Compound	Symmetry	System	Functional	Remark	⁴⁷Ti Fermi contact term a_iso [MHz]	⁴⁷Ti anisotropic hyperfine coupling b (A∥ = a + 2b) [MHz]
rutile titanium(IV) oxide	P42/mnm	vanadium substituting for Ti, charge -1, spin 1, about D2h symmetry, nucleus: Ti with 6 O at 1.93 to 2.00 Å, 3.57 Å from the atom with the most spin, mean of 4 alike	PBEsol on HSE06 geometries	hardly checked against measurements for such a metal	-0.35	-0.20